{"compound": "amorphous Ga-Zn oxide (Ga:Zn = 5:1)", "system": "O atom (bonded to 2 Ga and 1 Zn; 2.77 Å from the defect) at an O vacancy (charge 0; the missing O was bonded to 2 Ga and 2 Zn; nearest metals Zn at 1.6 Å, Ga at 1.6 Å, Zn at 2.2 Å, Ga at 2.3 Å and Ga at 3.2 Å)", "method": "LAK on r2SCAN geometries", "remark": "such values missed their lab check; a learned potential made the glass", "¹⁷O NMR quadrupolar coupling parameter C_Q [MHz]": 5.42}
{"compound": "amorphous phase of In-Ga-Zn-O with 3:1:2 cation stoichiometry", "system": "O atom (bonded to 2 Ga and 1 Zn; 2.26 Å from the defect) at interstitial H (charge +1; as a hydroxyl; nearest metals Zn at 2.4 Å, In at 2.5 Å, Ga at 2.6 Å, Ga at 2.9 Å and In at 2.9 Å)", "method": "HSE06 on r2SCAN geometries", "remark": "such values missed their lab check; a learned potential made the glass; includes a lasting rearrangement of the glass", "¹⁷O NMR quadrupolar coupling parameter C_Q [MHz]": 5.44}
{"compound": "amorphous In2O3", "system": "O atom (bonded to 3 In; 3.09 Å from the defect) at an O vacancy holding two H (charge 0; as two H on metals; the missing O was bonded to 4 In; nearest metals In at 2.0 Å, In at 2.1 Å, In at 2.9 Å, In at 3.2 Å and In at 3.6 Å)", "method": "LAK on r2SCAN geometries", "remark": "such values missed their lab check; a learned potential made the glass; the structure isn't a minimum in HSE06", "¹⁷O NMR quadrupolar coupling parameter C_Q [MHz]": 4.72}
{"compound": "amorphous In-Zn oxide (In:Zn = 2:1)", "system": "O atom (bonded to 3 In and 1 Zn; 3.00 Å from the defect) at interstitial H (charge +1; as a hydroxyl; nearest metals Zn at 2.3 Å, In at 2.6 Å, In at 2.6 Å, Zn at 2.6 Å and In at 2.9 Å)", "method": "r2SCAN", "remark": "such values missed their lab check; a learned potential made the glass", "¹⁷O NMR quadrupolar coupling parameter C_Q [MHz]": -2.73, "EFG asymmetry parameter η": 0.66}
{"compound": "amorphous InGaZnO4 (cooled at 3 K/ps)", "system": "O atom (bonded to 1 In and 1 Ga at 1.77 to 2.01 Å), defect-free, quenched sample 7", "method": "r2SCAN", "remark": "such values missed their lab check; a learned potential made the glass", "¹⁷O NMR quadrupolar coupling parameter C_Q [MHz]": 4.90, "EFG asymmetry parameter η": 0.72}
{"compound": "amorphous phase of In-Ga-Zn-O with 4:1:1 cation stoichiometry", "system": "O atom (bonded to 3 In and 1 Ga; 3.79 Å from the defect) at an O vacancy (charge +2; the missing O was bonded to 2 In and 2 Ga; nearest metals Ga at 2.2 Å, In at 2.3 Å, In at 2.5 Å, Ga at 2.8 Å and Zn at 3.3 Å)", "method": "r2SCAN", "remark": "such values missed their lab check; a learned potential made the glass; includes a lasting rearrangement of the glass", "¹⁷O NMR quadrupolar coupling parameter C_Q [MHz]": -2.19, "EFG asymmetry parameter η": 0.70}
{"compound": "amorphous phase of In-Ga-Zn-O with 3:1:1 cation stoichiometry", "system": "O atom (bonded to 2 In, 1 Ga and 1 Zn at 1.86 to 2.29 Å), no defects, quench #1", "method": "HSE06 on r2SCAN geometries", "remark": "such values missed their lab check; a learned potential made the glass; the sign means little, as η is near 1", "¹⁷O NMR quadrupolar coupling parameter C_Q [MHz]": -3.24}
{"compound": "amorphous phase of In-Ga-Zn-O with 2:1:3 cation stoichiometry", "system": "O atom (bonded to 2 In and 1 Ga; 2.31 Å from the defect) at an O vacancy (charge +2; the missing O was bonded to 2 In, 1 Ga and 1 Zn; nearest metals In at 2.2 Å, Ga at 2.3 Å, In at 2.3 Å, Zn at 2.9 Å and Zn at 3.4 Å)", "method": "r2SCAN", "remark": "such values missed their lab check; a learned potential made the glass; includes a lasting rearrangement of the glass", "¹⁷O NMR quadrupolar coupling parameter C_Q [MHz]": 4.36, "EFG asymmetry parameter η": 0.52}
{"compound": "amorphous phase of In-Ga-Zn-O with 1:2:1 cation stoichiometry", "system": "O atom (bonded to 1 In and 2 Ga; 2.46 Å from the defect) at interstitial H (charge -1; as a hydroxyl; nearest metals Ga at 2.5 Å, Ga at 2.6 Å, Ga at 2.9 Å, Ga at 3.0 Å and Zn at 3.2 Å)", "method": "LAK on r2SCAN geometries", "remark": "such values missed their lab check; a learned potential made the glass; metals trap two of the electrons, and in HSE06 such forms are almost never as stable as charge +1", "¹⁷O NMR quadrupolar coupling parameter C_Q [MHz]": 4.11}
{"compound": "amorphous phase of In-Ga-Zn-O with 2:2:1 cation stoichiometry", "system": "O atom (bonded to 3 In and 1 Ga at 1.88 to 2.40 Å), no defects, quench #3", "method": "LAK on r2SCAN geometries", "remark": "such values missed their lab check; a learned potential made the glass", "¹⁷O NMR quadrupolar coupling parameter C_Q [MHz]": 2.48}
{"compound": "amorphous phase of In-Ga-Zn-O with 2:1:2 cation stoichiometry", "system": "O atom (bonded to 3 In; 3.23 Å from the defect) at an O vacancy holding one H (charge -1; as H on metal; the missing O was bonded to 2 In, 1 Ga and 1 Zn; nearest metals Zn at 1.9 Å, In at 2.0 Å, In at 2.5 Å, Ga at 2.6 Å and Zn at 3.2 Å)", "method": "LAK on r2SCAN geometries", "remark": "such values missed their lab check; a learned potential made the glass; metals trap two of the electrons, and in HSE06 such forms are almost never as stable as charge +1", "¹⁷O NMR quadrupolar coupling parameter C_Q [MHz]": 4.64}
{"compound": "amorphous In-Ga-O with In:Ga = 3:1", "system": "O atom (bonded to 4 In at 2.10 to 2.26 Å), no defects, quench #3", "method": "HSE06 on r2SCAN geometries", "remark": "such values missed their lab check; a learned potential made the glass", "¹⁷O NMR quadrupolar coupling parameter C_Q [MHz]": -1.70}
{"compound": "amorphous phase of In-Ga-Zn-O with 5:1:6 cation stoichiometry", "system": "O atom (bonded to 1 In, 1 Ga and 2 Zn; 2.84 Å from the defect) at an O vacancy holding one H (charge -1; as H on metal; the missing O was bonded to 1 In, 1 Ga and 2 Zn; nearest metals Zn at 1.9 Å, Ga at 1.9 Å, In at 2.2 Å, Zn at 2.3 Å and Zn at 3.4 Å)", "method": "r2SCAN", "remark": "such values missed their lab check; a learned potential made the glass; it may ionize in a larger cell; metals trap two of the electrons, and in HSE06 such forms are almost never as stable as charge +1", "¹⁷O NMR quadrupolar coupling parameter C_Q [MHz]": 4.24, "EFG asymmetry parameter η": 0.57}
{"compound": "am-Ga₂O₃", "system": "O atom (bonded to 3 Ga; 2.66 Å from the defect) at an O vacancy holding two H (charge 0; as two H on metals; the missing O was bonded to 3 Ga; nearest metals Ga at 1.7 Å, Ga at 1.9 Å, Ga at 2.1 Å, Ga at 2.9 Å and Ga at 3.2 Å)", "method": "HSE06 on r2SCAN geometries", "remark": "such values missed their lab check; a learned potential made the glass", "¹⁷O NMR quadrupolar coupling parameter C_Q [MHz]": 4.01}
{"compound": "amorphous In-Ga-Zn oxide (In:Ga:Zn = 1:3:2)", "system": "O atom (bonded to 1 In and 2 Ga at 1.85 to 2.21 Å), defect-free, quenched sample 2", "method": "LAK on r2SCAN geometries", "remark": "such values missed their lab check; a learned potential made the glass", "¹⁷O NMR quadrupolar coupling parameter C_Q [MHz]": 4.98}
{"compound": "amorphous In-Zn-O with In:Zn = 1:1", "system": "O atom (bonded to 2 In and 1 Zn; 2.89 Å from the defect) at an O vacancy (charge +2; the missing O was bonded to 3 In and 1 Zn; nearest metals In at 2.1 Å, Zn at 2.5 Å, In at 2.6 Å, In at 2.6 Å and In at 3.5 Å)", "method": "HSE06 on r2SCAN geometries", "remark": "such values missed their lab check; a learned potential made the glass; includes a lasting rearrangement of the glass", "¹⁷O NMR quadrupolar coupling parameter C_Q [MHz]": 6.03}